Simulation summary

Calculations on TiHf₃S₆Se₂ [C2/m] with SevenNet-l3i5 (machine-learned potential) (remark: doubtful: it includes the strain energy of another functional's geometry) yield a heat of formation of -1.42 eV/atom.
With DFT-r2SCAN, we obtain for SnAg₂Cu₃ [Amm2] a DOS within ~0.2 eV of E_F of 0.288 states/eV per atom.